Task: estimate the LDA result for cubic lead chloride (Fm$\bar{3}$m) (lattice fixed to that of BaCl$_{2}$).
Answer: hole effective mass m$_{h}$* harmonically averaged over directions 1.709 m0

In the lab, CdS (P63mc) at ambient pressure shows a Young's modulus of 45 GPa. In the lab, CdS (hexagonal, P63mc) at ambient pressure shows a shear modulus of 15 GPa (polycrystal, 293 K). In the lab, CdS (phase not stated) at ambient pressure shows a hole mass of 0.8 m_e (weighted average).
Task: estimate the PBEsol result for zinc-blende cadmium sulfide (F$\bar{4}$3m) (at p = 6 GPa).
Answer: hole effective mass m$_{h}$* harmonically averaged over directions 0.283 m0, arithmetic mean of the Voigt and Reuss shear moduli 12.51 GPa, E$_{Hill}$ 35.83 GPa, elastic stiffness constant C$_{11}$ 96.32 GPa and elastic stiffness constant C$_{12}$ 84.13 GPa

Task: estimate the PBE result for hexagonal ordered Mg$_{0.5}$Zn$_{0.5}$O (P$\bar{6}$m2) (biaxial ε$_{∥}$ = -3%, (0001) plane).
Answer: hole effective mass m$_{h}$* harmonically averaged over directions 0.999 m0

Q: What does LDA give for defect chalcopyrite cadmium gallium telluride?
A: The hole effective mass m$_{h}$* harmonically averaged over directions is 0.186 m0.

Task: estimate the LDA (VWN) result for 2H-aluminum nitride (+4.5% equibiaxial strain in (0001), other strain components zero).
Answer: hole effective mass m$_{h}$* harmonically averaged over directions 0.618 m0

Task: estimate the PBE result for trigonal Al$_{2}$InN$_{3}$ (P3m1) (remark: doubtful).
Answer: hole effective mass m$_{h}$* harmonically averaged over directions 0.528 m0

Q: What does rSCAN give for tetragonal AlAs$_{2}$Ga$_{2}$P (I$\bar{4}$m2)?
A: The hole effective mass m$_{h}$* harmonically averaged over directions is 0.205 m0.

Q: What does PBE give for cristobalite-type BPO4 (I-4) (remark: doubtful)?
A: The hole effective mass m$_{h}$* harmonically averaged over directions is 3.704 m0.

Task: estimate the PBE+SOC result for zinc-blende beryllium telluride (under uniaxial strain of -1% in the [111] direction).
Answer: hole effective mass m$_{h}$* harmonically averaged over directions 0.258 m0

Q: What does LDA give for cubic boron arsenide (F$\bar{4}$3m) (biaxial ε$_{∥}$ = -2.4%, (001) plane)?
A: The hole effective mass m$_{h}$* harmonically averaged over directions is 0.230 m0.

Task: estimate the PBEsol result for rhombohedral ordered Sc$_{0.5}$Ga$_{0.5}$N (R$\bar{3}$m).
Answer: hole effective mass m$_{h}$* harmonically averaged over directions 0.638 m0, arithmetic mean of the Voigt and Reuss shear moduli 103.9 GPa, E$_{Hill}$ 269.2 GPa, elastic stiffness constant C$_{11}$ 426.8 GPa and elastic stiffness constant C$_{12}$ 138.2 GPa

Task: estimate the PBEsol result for trigonal AgScSe$_{2}$ (P$\bar{3}$m1).
Answer: hole effective mass m$_{h}$* harmonically averaged over directions 0.233 m0

Task: estimate the PBEsol result for KLiTe (P4/nmm) (remark: doubtful).
Answer: hole effective mass m$_{h}$* harmonically averaged over directions 0.609 m0

Q: What does MS2 give for trigonal ordered Mg$_{0.5}$Cd$_{0.5}$Se (P3m1)?
A: The hole effective mass m$_{h}$* harmonically averaged over directions is 0.410 m0.

Q: What does SCAN give for tetragonal Al$_{2}$InP$_{3}$ (I$\bar{4}$m2)?
A: The hole effective mass m$_{h}$* harmonically averaged over directions is 0.317 m0.

Task: estimate the PBEsol result for AlBN2 (P-4m2) (+1.5% shear strain between [001] and [100]) (remark: doubtful).
Answer: hole effective mass m$_{h}$* harmonically averaged over directions 0.875 m0

Q: What does PBEsol give for trigonal Ga$_{2}$InN$_{3}$ (P3m1)?
A: The hole effective mass m$_{h}$* harmonically averaged over directions is 0.211 m0, the arithmetic mean of the Voigt and Reuss shear moduli is 79.11 GPa, the E$_{Hill}$ is 204.6 GPa, the elastic stiffness constant C$_{11}$ is 287.8 GPa and the elastic stiffness constant C$_{12}$ is 104.6 GPa.

Task: estimate the LDA result for tetragonal B$_{2}$GaN$_{2}$P (I$\bar{4}$m2) (biaxial ε$_{∥}$ = +3.6%, (001) plane).
Answer: hole effective mass m$_{h}$* harmonically averaged over directions 0.360 m0, strain energy 29.04 meV atom⁻¹ and average of the two in-plane principal stresses (tension taken as positive) 13.27 GPa

Task: estimate the r2SCAN+D3(BJ) result for 2H-SnS2 (P-3m1) (+2% biaxial strain in the (0001) plane, other dimensions held).
Answer: hole effective mass m$_{h}$* harmonically averaged over directions 0.584 m0, strain energy 9.304 meV atom⁻¹ and average of the two in-plane principal stresses (tension taken as positive) 3.180 GPa

Q: What does PBEsol give for trigonal ordered In$_{0.5}$Ga$_{0.5}$N (P3m1) (+2.4% equibiaxial strain in (0001), other strain components zero) (remark: doubtful: the gap is so narrow that the bands may be inverted)?
A: The hole effective mass m$_{h}$* harmonically averaged over directions is 0.090 m0.

Task: estimate the vdW-DF result for antifluorite lithium telluride (Fm$\bar{3}$m) (under uniaxial strain of -1.2% in the [111] direction).
Answer: hole effective mass m$_{h}$* harmonically averaged over directions 0.531 m0, strain energy 0.452 meV atom⁻¹ and longitudinal stress in uniaxial tension (+) or compression (−) -0.530 GPa

Q: What does PBEsol give for tetragonal ordered Sc$_{0.5}$In$_{0.5}$N (P$\bar{4}$m2)?
A: The hole effective mass m$_{h}$* harmonically averaged over directions is 1.099 m0, the arithmetic mean of the Voigt and Reuss shear moduli is 44.05 GPa, the E$_{Hill}$ is 119.7 GPa, the elastic stiffness constant C$_{11}$ is 232.6 GPa and the elastic stiffness constant C$_{12}$ is 76.53 GPa.

Task: estimate the PBE+D3(BJ)+SOC result for NaCl-type barium sulfide (biaxial ε$_{∥}$ = -1%, (001) plane).
Answer: hole effective mass m$_{h}$* harmonically averaged over directions 0.557 m0

Experimentally, InP (F-43m) has a hole mass of 0.64 m_e (density-of-states).
Task: estimate the rSCAN result for ZB indium phosphide.
Answer: hole effective mass m$_{h}$* harmonically averaged over directions 0.165 m0

Task: estimate the PBE result for cassiterite (tin dioxide) (-1.5% equibiaxial strain in (001), other strain components zero).
Answer: hole effective mass m$_{h}$* harmonically averaged over directions 1.443 m0

Task: estimate the r2SCAN result for cubic B$_{3}$InN$_{4}$ (P$\bar{4}$3m) (biaxial ε$_{∥}$ = -0.75%, (001) plane) (remark: doubtful).
Answer: hole effective mass m$_{h}$* harmonically averaged over directions 0.934 m0

Task: estimate the LDA result for tetragonal InN$_{3}$Sc$_{2}$ (I4/mmm) (biaxial ε$_{∥}$ = +0.75%, (001) plane) (remark: doubtful).
Answer: hole effective mass m$_{h}$* harmonically averaged over directions 0.383 m0

Measurements on unstrained GaP (F-43m) find a hole mass of 0.6 m_e (weighted average).
Q: What does AM05 give for zinc-blende GaP (F-43m) (+0.8% biaxial strain in the (001) plane)?
A: The hole effective mass m$_{h}$* harmonically averaged over directions is 0.206 m0, the strain energy is 1.007 meV atom⁻¹ and the average of the two in-plane principal stresses (tension taken as positive) is 1.109 GPa.

Q: What does PBEsol give for rhombohedral CNNaO (R3m) (biaxial ε$_{∥}$ = -0.75%, (0001) plane)?
A: The hole effective mass m$_{h}$* harmonically averaged over directions is 2.405 m0, the strain energy is 0.344 meV atom⁻¹ and the average of the two in-plane principal stresses (tension taken as positive) is -0.301 GPa.

Q: What does PBEsol give for Na3As-type lithium phosphide (+1.5% equibiaxial strain in (11$\bar{2}$0), other strain components zero)?
A: The hole effective mass m$_{h}$* harmonically averaged over directions is 0.599 m0, the strain energy is 2.091 meV atom⁻¹ and the average of the two in-plane principal stresses (tension taken as positive) is 1.494 GPa.

Task: estimate the PBEsol result for Al6P5N (P31m).
Answer: hole effective mass m$_{h}$* harmonically averaged over directions 0.428 m0, arithmetic mean of the Voigt and Reuss shear moduli 49.33 GPa, E$_{Hill}$ 126.8 GPa, highest phonon frequency at q = 0 for the cell used in the calculation 602.9 1/cm, mixing energy relative to AlN and AlP in the P63mc structure 72.94 meV atom⁻¹ and isotropic Poisson ratio (VRH) 0.285

Task: estimate the PBE result for trigonal BeCdSSe (P3m1).
Answer: hole effective mass m$_{h}$* harmonically averaged over directions 0.370 m0